Calculated properties

Mg5ZnGa2 (P6_3/mmc), indium-for-zinc substitution, 1/6 substitution by hybrid DFT (HSE06) => substitution energy 0.33 eV
ZrW2O8 (Pmn2_1), tantalum-for-zirconium substitution, 1/4 substitution by DFT (r2SCAN) => substitution energy 2.81 eV
Ba2Au (P-3m1), cadmium-for-gold substitution, 1/9 substitution by hybrid DFT (HSE06) => substitution energy 1.36 eV
Zr2ZnSi (C2), molybdenum-for-zirconium substitution (next to 3 Si and 4 Zn), 1/14 substitution by hybrid DFT (HSE06) => substitution energy 1.55 eV